{"compound": "α-cristobalite SiO2(101) slab bearing 4.9 single silanols (≡Si-OH) per square nanometer of surface", "system": "band of the rock of CH3 bonded to C (mixed with the N-C stretch of CH2 bonded to C and N; C-C stretch of CH3 bonded to C; the 2nd highest in wavenumber of 3 such; one mode per cell) at the reacting site after the step O-H* + Hf(NEtMe)4 → O-Hf(NEtMe)3* + HNEtMe, A_cell = 1.6 nm²", "method": "r²SCAN+rVV10", "remark": "such values missed their lab check in r2SCAN+rVV10; the product may have lower forms", "harmonic vibrational wavenumber ν̃ [cm⁻¹]": 899, "harmonic wavenumber after deuteration (H → D) [cm⁻¹]": 727}